Calculated properties

[HSE06+D3] C2H5O3Re [P21/c], at 3 GPa: computed band gap = 4.9 eV
[WC] LuMg₂La [Fm3̄m]: density of states within about 0.2 eV of the Fermi level = 1.030 states/eV per atom, mean Fermi velocity = 3.219 10⁵ m/s